* tetragonal intermetallic Sr5MgIn4 (space group P4/mmm), (110) facet, d_slab = 11.4 Å: PET-OMat-S (machine-learned potential) surface energy σ 0.4 J m-2
* hexagonal intermetallic Y3Ir2RhZn3 (space group P-62m): DFT-LDA density of electronic states g(E) within roughly 0.4 eV on either side of the Fermi level 0.492 states/eV per atom